First-principles data

Q: What does rev-vdW-DF2 give for SiBr3 adsorbed on W(110) (remark: some starts fell apart, so it may be short-lived)?
A: The shortest bond from adsorbate Si to surface W is 2.44 Å, the shortest bond from adsorbate Br to surface W is 2.71 Å and the longest Br-Si bond length within the adsorbate is 2.43 Å.

Task: estimate the r2SCAN result for an O atom (bonded to 2 In and 2 Zn; 2.64 Å from the defect) at interstitial H (charge +1; as a hydroxyl; nearest metals Ga at 2.4 Å, Zn at 2.5 Å, Zn at 2.6 Å, In at 2.9 Å and Zn at 2.9 Å) in a-InGaZnO4 (cooling rate 270 K/ps) (remark: not checked against measurements; a learned potential made the glass; includes a lasting rearrangement of the glass; without the cell's charged background, about 0.2 eV higher per unit of positive charge; with the core hole its sign may differ).
Answer: initial-state O 1s binding-energy shift (relative to its element's mean in the defect-free film) 0.09 eV and initial-state O 1s binding-energy shift (relative to the same atom without the defect) 0.14 eV

Task: estimate the r2SCAN+rVV10 result for PF3-adsorbed α-cristobalite SiO2 (101) surface, 4.9 single silanol groups/nm² (undissociated, 0.61 molecules/nm²) (remark: this method missed its lab check).
Answer: adsorption energy (negative if bound) -0.33 eV

Q: What does r2SCAN+rVV10 give for a 3-atom Au cluster on bare WC(0001), ending in W (lowest form found, unreacted with the surface) (remark: this method missed its lab check)?
A: The binding energy per atom against isolated adatoms (positive if bound) is -0.02 eV, the energy to detach one atom as an isolated adatom is 0.02 eV, the energy per atom relative to the bulk metal is -0.32 eV and the binding energy per atom against free atoms (positive if bound) is 4.14 eV.

Task: estimate the r2SCAN+rVV10 result for GaN (wurtzite), Sc content 50% of cation sites (film orientation (0001), +1% biaxial strain, Ga24Sc24N48 simulation cell, one quasi-random structure).
Answer: effective coordination number of Ga 4.0, mean bond length of Ga 1.970 Å, effective coordination number of Sc 4.0, mean bond length of Sc 2.097 Å, effective coordination number of N 3.9 and mean bond length of N 2.024 Å

Task: estimate the scalar-relativistic ωB97M-V result for the isolated neutral S–Te diatomic system (lowest electronic state found, classical scattering, repulsive part of the potential, vs. center-of-mass energy) (remark: not checked against measurements; the basis may hold a barely bound electron too tightly).
Answer: momentum-transfer cross section (at 3000 eV) 0.645 Å²

Q: What does HSE06-D3(BJ)//r2SCAN+rVV10 give for the reaction [C6H6N]* + MoCl5 → Cl* + [C6H6N]MoCl4 at a full inhibitor layer of aniline (bound by aniline + OH* → C6H6N* + H2O; 4.2 per nm²) on OH-covered Cu2O(100) (5.6 bridging OH per nm²), a model for native Cu oxide (cell footprint 1.43 nm²) (remark: not checked against measurements; a surface atom is drawn up, over an unknown barrier; from a constrained structure, not a true saddle; its electronic state is in doubt; the adsorbed precursor is ionized, so this holds only at about one per cell)?
A: The activation barrier (from the adsorbed state) is 2.25 eV.

Task: estimate the PW6B95-D3(BJ)//ωB97X-D3(BJ) result for the gas-phase insertion Ga(CH3)3 + SiCl2 → Ga(SiCl2CH3)(CH3)2.
Answer: reaction enthalpy at 298 K -176.0 kJ/mol

Q: What does rev-vdW-DF2//r2SCAN+rVV10 give for the reaction Ru(dmbd)(CO)3 → Ru(dmbd)(CO)2* + CO* (Ru(dmbd)(CO)3 = tricarbonyl(2,3-dimethylbutadiene)ruthenium) at a full inhibitor layer of butylphosphonic acid (bound by BuPO3H2 → PC4H10O3* + ½ H2; 5.6 per nm²), less one molecule per cell, on clean (100) surface of TiN (cell footprint 1.78 nm²) (remark: not checked against measurements; from a constrained structure, not a true saddle)?
A: The transition-state energy (relative to the separated reactants) is 4.43 eV and the shift of the transition-state energy by the inhibitor (inhibited less uninhibited surface, each at its best site) is 4.99 eV.

Q: What does rev-vdW-DF2 give for BHOC(CH3)(CHC(CH3)(O))/Mo(321)?
A: The longest O-C bond length within the adsorbate is 1.44 Å and the longest C-C bond length within the adsorbate is 1.52 Å.

Q: What does r2SCAN-D4//ωB97X-D3(BJ) give for the gas-phase dissociative electron attachment e⁻ + WCp2 → WCp⁻ + Cp (remark: not checked against measurements; a ground state's spin is unsure)?
A: The thermochemical threshold energy at 0 K is 4.91 eV.

Q: What does PBE0-D3(BJ)//ωB97X-D3(BJ) give for the gas-phase dissociative electron attachment e⁻ + WBr → W⁻ + Br (remark: not checked against measurements)?
A: The thermochemical threshold energy at 0 K is 2.82 eV.

Q: What does PBEsol ΔSCF on r2SCAN+rVV10 geometries give for a Si atom (in Cl2Si; bonded to 2 Cl, and to 3 Ir of the surface) of reacted SiHCl3 (split into Cl2Si (on Ir), H (on Ir) and Cl (on Ir)) on bare Ir(111) (coverage 0.98 per nm²) (remark: its lab check passed, but had no case like this; other products may be lower)?
A: The core-level Si 2p3/2 binding energy (from the Fermi level, calibrated to one measured line) is 100.79 eV.

Q: What does ωB97X-D3(BJ) give for the transition state of the gas-phase reaction RuO4 + HOSiH2OSiH2OH → RuO3(OSiH2OSiH2OH)(OH) (singlet path; path: proton relay through the neighboring OH; second reactant: a molecular model of a pair of neighbouring silanols; surface modeled: silica)?
A: The H-O distance (shorter breaking bond) is 1.26 Å, the H-O Mayer bond order (shorter breaking bond) is 0.44, the H-O distance (longer breaking bond) is 1.53 Å, the H-O Mayer bond order (longer breaking bond) is 0.19, the Ru-O distance (forming bond) is 2.22 Å and the Ru-O Mayer bond order (forming bond) is 0.50.

Q: What does RPBE//rev-vdW-DF2 give for CN-covered Si-terminated Mo3Si(110) (1.35 nm² of surface per periodic cell) (remark: not checked against measurements; the surface itself rearranges; at best metastable in rev-vdW-DF2)?
A: The mean formation energy per adsorbate (11.8 per nm², against CH4(g), NH3(g) and H2(g)) is 3.44 eV, the mean formation energy per adsorbate (12.6 per nm², against CH4(g), NH3(g) and H2(g)) is 3.49 eV and the mean formation energy per adsorbate (14.8 per nm², against CH4(g), NH3(g) and H2(g)) is 3.77 eV.

Q: What does rev-vdW-DF2//r2SCAN+rVV10 give for the reaction Zn(CH3CN)* + CH3CN(g) → Zn(CH3CN)2* at a top Zn atom (originally bonded to 4 Cl) on δ-ZnCl2(100) surface (simulation cell with a 1.82 nm² cross-section parallel to the surface) (remark: not checked against measurements; a state may be metastable)?
A: The reaction energy of the ligand's uptake is -0.36 eV.

Q: What does LAK on r2SCAN geometries give for a Zn atom (bonded to 4 O; 2.79 Å from the defect) at an O vacancy (charge +2; the missing O was bonded to 2 In and 2 Zn; nearest metals Zn at 2.3 Å, In at 2.6 Å, Zn at 2.8 Å, In at 2.8 Å and Ga at 3.1 Å) in amorphous 5:1:3 indium-gallium-zinc oxide (remark: such values missed their lab check; a learned potential made the glass; includes a lasting rearrangement of the glass)?
A: The quadrupole coupling C_Q of ⁶⁷Zn is 27.7 MHz.

Q: What does r2SCAN+rVV10 give for Fe_5 on clean monoclinic HfO2(-111) (most stable structure that is 3D or stands on the surface)?
A: The shortest Fe-Fe distance within the cluster is 2.26 Å, the shortest distance to a surface O atom is 1.94 Å, the net Bader charge on the cluster is 0.67 e, the net Hirshfeld spin moment on the cluster is 14.4 μB and the adhesion energy against the free cluster frozen in this shape (positive if bound) is 5.32 eV.

Task: estimate the scalar-relativistic r2SCAN result for the isolated neutral Nb–W diatomic system (positive sign corresponds to δ+ on W, lowest electronic state obtained).
Answer: dipole moment (0.8 Å apart) -2.21 D, dipole moment (0.9 Å apart) -1.52 D, dipole moment (1 Å apart) -1.57 D, dipole moment (1.1 Å apart) -1.83 D, dipole moment (1.2 Å apart) -2.14 D and dipole moment (1.3 Å apart) -2.44 D

Q: What does r2SCAN+rVV10 give for wurtzite AlN doped with 16.7% Sc on the cation sites, with the dopants aligned in continuous columns along the c axis (zero stress, Al40Sc8N48 supercell, lowest-energy unconstrained polarization switching path found for 48 formula units) (remark: not checked against measurements)?
A: The switching barrier is 81.7 meV per formula unit.

Q: What does ωB97X-D3(BJ) give for gaseous SiCl4(NHMe2)⁺ (doublet, in loosely held pieces, cation of: tetrachloro(dimethylamine)silicon)?
A: The shortest Si-Cl distance is 1.989 Å and the Si-N distance is 3.879 Å.

Q: What does HSE06-D3(BJ)//r2SCAN+rVV10 give for the etch step (*Si)(*SiH)2Si(OH) + H2O(g) → (*SiH)2Si(OH)2 + *SiH (H2O breaking the Si-Si back bond) on (110) surface of silicon with every outermost atom terminated by a single hydrogen atom (computational cell spanning 1.25 nm² in the surface plane) (remark: r2SCAN+rVV10 missed its lab check on barriers)?
A: The activation barrier (from the adsorbed state) is 1.48 eV, the transition-state energy (relative to the separated reactants) is 1.11 eV and the reverse barrier is 1.44 eV.

Task: estimate the r2SCAN result for tetragonal (P42/nmc) HfO2 with Fe on 6.25% of the cation sites and compensating vacancies on 1.56% of the O sites (stress-free, one quasi-random Hf30Fe2O63 cell) (remark: the same calculation in r2SCAN+rVV10 missed its lab check; the tetragonal cell is distorted, and is tetragonal only on average).
Answer: mean static permittivity (at fixed strain) 31.6, lowest principal static permittivity (at fixed strain) 19.7, middle principal static permittivity (at fixed strain) 30.2 and highest principal static permittivity (at fixed strain) 44.9

Q: What does scalar-relativistic r2SCAN give for the isolated neutral Zr–Ta diatomic system (zero of energy at infinitely separated atoms, lowest electronic state obtained) (remark: not checked against measurements; r2SCAN's free Zr atom has a configuration that isn't the lowest in CCSD(T); lacks spin-orbit coupling, which matters here)?
A: The interaction energy (1.8 Å apart) is -0.140 eV and the interaction energy (2 Å apart) is -2.710 eV.